{"compound": "low-density a-InGaZnO4 (ρ = 5.24 g/cm³)", "system": "Ga atom (bonded to 4 O; 3.78 Å from the defect) at interstitial H (charge -1; as H on metal; nearest metals In at 1.9 Å, In at 2.1 Å, Ga at 3.1 Å, Zn at 3.3 Å and Zn at 3.5 Å)", "method": "DFT (r2SCAN)", "remark": "such values missed their lab check; a learned potential made the glass; usually not the lowest form at this charge", "⁷¹Ga quadrupole coupling constant (C_Q) [MHz]": -14.2, "asymmetry parameter of the nuclear quadrupole interaction": 0.31}
{"compound": "amorphous In-Ga oxide (In:Ga = 1:2)", "system": "Ga atom (bonded to 4 O; 3.99 Å from the defect) at an O vacancy (charge 0; the missing O was bonded to 2 In and 2 Ga; nearest metals Ga at 1.5 Å, In at 1.9 Å, In at 2.3 Å, Ga at 2.5 Å and Ga at 3.4 Å)", "method": "LAK on r²SCAN geometries", "remark": "such values missed their lab check; a learned potential made the glass", "⁷¹Ga quadrupole coupling constant (C_Q) [MHz]": 15.9}
{"compound": "am-Ga2O3", "system": "Ga atom (with a share of the trapped electrons; neighbours O at 1.87, 1.89 and 1.96 Å; nearest metal Ga at 2.38 Å; 2.82 Å from the defect) at interstitial H (charge -1; as a hydroxyl; nearest metals Ga at 2.4 Å, Ga at 2.4 Å, Ga at 2.8 Å, Ga at 3.0 Å and Ga at 3.3 Å)", "method": "LAK on r²SCAN geometries", "remark": "such values missed their lab check; a learned potential made the glass; metals trap two of the electrons, and in HSE06 such forms are almost never as stable as charge +1; includes a lasting rearrangement of the glass; the sign means little, as η is near 1", "⁷¹Ga quadrupole coupling constant (C_Q) [MHz]": -29.3, "asymmetry parameter of the nuclear quadrupole interaction": 0.98}
{"compound": "a-In–Ga–Zn–O with cation ratio In:Ga:Zn = 1:4:1", "system": "Ga atom (bonded to 4 O; 3.33 Å from the defect) at an O vacancy holding one H (charge -1; as H on metal; the missing O was bonded to 3 Ga; nearest metals Ga at 1.8 Å, Ga at 2.2 Å, Ga at 2.4 Å, Ga at 2.8 Å and Zn at 3.2 Å)", "method": "HSE06 on r²SCAN geometries", "remark": "such values missed their lab check; a learned potential made the glass; it may ionize in a larger cell; metals trap two of the electrons, and in HSE06 such forms are almost never as stable as charge +1", "⁷¹Ga quadrupole coupling constant (C_Q) [MHz]": -25.0}